DFT results

We ran r2SCAN+rVV10 on TiTaNbAl$_9$ (space group Cm) (remark: doubtful: it includes the strain energy of another functional's geometry) and found that its mixing enthalpy with respect to C2/m TiNb$_2$Al$_9$ and C2/m TiTa$_2$Al$_9$ is -0.285 meV atom⁻¹.